## MgPd3Sn (C2/c)
DFT-r2SCAN results
formation enthalpy: -0.6 eV/atom

## C49 HfSi2 (Cmcm), (010) surface
DFT-r2SCAN results
surface energy γ: 1.8 J m⁻²

## ZrGeSi (Cmcm)
DFT-r2SCAN results
average volume per atom: 18 Å³/atom

## Al<sub>2</sub>SnO<sub>4</sub>F<sub>2</sub> (Pnma)
DFT-HSE06 results
magnetic moment: 0.0 μB per atom

## CeTh3O8 (R-3m)
DFT-r2SCAN results
formation enthalpy: -4.1 eV/atom

## lanthanum gallium oxide (La<sub>3</sub>GaO<sub>6</sub>) (Cmc2<sub>1</sub>)
DFT-HSE06 results
phonon thermal conductivity along a at 300 K from the BTE with HSE06 force constants: 2.58 W/m-K
lattice thermal conductivity along the b axis at 300 K from the Boltzmann transport equation with HSE06: 2.06 W/m-K
lattice thermal conductivity along the c axis at 300 K (BTE, HSE06): 3.56 W/m-K
mean free path above which phonons carry half of the heat at 300 K (Boltzmann transport, HSE06): 38.2 nm
mean phonon thermal conductivity κ<sub>ph</sub> at 300 K for isotopically pure material (Boltzmann transport, HSE06): 2.74 W/m-K
Γ<sub>4ph</sub>/Γ<sub>total</sub> of heat-carrying modes (300 K, BTE, HSE06): 7.5 %

## Sc8GaS4 (I4/m)
isotropic Eliashberg theory in r2SCAN results
superconducting critical temperature T<sub>c</sub> from the isotropic Eliashberg equations: 0.0 K

## CuMn3Br8 (C2/m)
r2SCAN+rVV10 results
density: 4.65 g/cc
formation energy ΔE<sub>cp</sub> relative to the most competing phases: 21 meV/atom
E<sub>coh</sub> per atom: 3.18 eV/atom

## cesium potassium silver arsenide (CsK<sub>2</sub>Ag<sub>3</sub>As<sub>2</sub>) (R-3m)
r2SCAN+rVV10 results
density: 5.05 g/cc
formation energy ΔE<sub>cp</sub> relative to the most competing phases: -22 meV/atom
E<sub>coh</sub> per atom: 2.73 eV/atom

## barium indium phosphide (Ba<sub>3</sub>In<sub>2</sub>P<sub>4</sub>) (C2/c)
DFT-HSE06 results
average volume per atom: 30 Å³/atom

## Nb<sub>4</sub>Pd<sub>5</sub> intermetallic (I4/mmm)
DFT-r2SCAN results
density: 10.35 g/cc
formation energy ΔE<sub>cp</sub> relative to the most competing phases: 96 meV/atom
E<sub>coh</sub> per atom: 5.41 eV/atom
N(E<sub>F</sub>): 0.70 per eV per atom

## Nd<sub>2</sub>Ni<sub>2</sub>Rh intermetallic (Cmce)
DFT-r2SCAN results
electrical resistivity of a square nanowire 8 nm wide at 300 K (r2SCAN, with any SOC correction): 46.5 μΩ cm
electron momentum relaxation time at 300 K (Drude model): 11.3 fs
ρ<sub>ph</sub>(77 K) from Ziman's formula (r2SCAN, with any SOC correction): 11.75 μΩ cm
r2SCAN plasma frequency: 2.69 eV
d ln ρ<sub>e</sub>-ph/dT at T = 300 K (r2SCAN, SOC-corrected where applicable): 0.348 % per K
ρ<sub>max</sub>/ρ<sub>min</sub> over directions (r2SCAN, SOC-corrected where applicable): 4.89